{"compound": "KTlO2", "space_group": "R-3m", "system": "Mg on Tl's site", "method": "r2SCAN with HSE06 band edges", "remark": "further charges may be stable", "acceptor ionization energy (0/1-) [eV]": 0.87, "(0/1-) CTL below the CBM [eV]": 1.21}
{"compound": "2H-MoS2", "space_group": "P63/mmc", "system": "interstitial Cl", "method": "HSE06", "(1+/1-) CTL above the VBM [eV]": 0.57, "(1+/1-) CTL below the CBM [eV]": 0.89}
{"compound": "SbO2F", "space_group": "Cc, #9", "system": "Cl_O center, position 4a, x/a = 0.07, y/b = 0.08, z/c = 0.75", "method": "HSE06", "remark": "further charges may be stable", "(1+/0) CTL above the VBM [eV]": 3.18, "donor ionization energy (1+/0) [eV]": 0.05}
{"compound": "Na8Ga2O7", "space_group": "P21/c, #14", "system": "Co_Ga center, Wyckoff position 4e at (0.19, 0.72, 0.15)", "method": "DD-RSH-CAM", "(2+/1+) CTL above the VBM [eV]": 0.57, "(2+/1+) CTL below the CBM [eV]": 5.74, "(1+/0) CTL above the VBM [eV]": 1.84, "donor ionization energy (1+/0) [eV]": 4.47, "acceptor ionization energy (0/1-) [eV]": 4.52, "(0/1-) CTL below the CBM [eV]": 1.79}
{"compound": "lithium niobate-type MgTiO3", "system": "Al_Mg center", "method": "r2SCAN with HSE06 band edges", "remark": "further charges may be stable", "(1+/0) CTL above the VBM [eV]": 4.24, "donor ionization energy (1+/0) [eV]": 0.87}
{"compound": "Bi10Mo3O24", "space_group": "C2, #5", "system": "Bi_i center", "method": "HSE06", "remark": "further charges may be stable", "(5+/3+) CTL above the VBM [eV]": 0.45, "(5+/3+) CTL below the CBM [eV]": 3.36, "(3+/1+) CTL above the VBM [eV]": 2.36, "(3+/1+) CTL below the CBM [eV]": 1.46, "(1+/1-) CTL above the VBM [eV]": 2.71, "(1+/1-) CTL below the CBM [eV]": 1.11}
{"compound": "RhSF", "space_group": "P3m1, #156", "system": "F_i center", "method": "r2SCAN+rVV10 with HSE06 band edges", "(1+/1-) CTL above the VBM [eV]": 1.17, "(1+/1-) CTL below the CBM [eV]": 0.88}
{"compound": "Cu2SiSe3", "space_group": "Cc", "system": "Ni on Cu's site, site 4a at 0.01 0.25 0.5", "method": "r2SCAN with HSE06 band edges", "(1+/0) CTL above the VBM [eV]": 0.55, "donor ionization energy (1+/0) [eV]": 0.84, "acceptor ionization energy (0/1-) [eV]": 1.29, "(0/1-) CTL below the CBM [eV]": 0.11}